When a (110) slab of tin (approx. thickness 12 Å, Si instead of the outermost Sn) is calculated with LDA, the DOS near EF (about ±0.2 eV) is 0.733 states/eV per atom.

We ran PBE on the (11-20) facet of Al₃CuNi in P3m1, trigonal (slab thickness = 4.1 Å) and found that its DOS near EF (about ±0.2 eV) is 0.479 states/eV per atom.

We ran PBE on CN₂TiW₂ in P-6m2, hexagonal and found that its DOS near EF (about ±0.2 eV) is 0.249 states/eV per atom.

We ran PBEsol on the (110) facet of fluorite-type cobalt disilicide in Fm-3m, cubic (slab thickness = 9.4 Å) and found that its DOS near EF (about ±0.2 eV) is 0.548 states/eV per atom.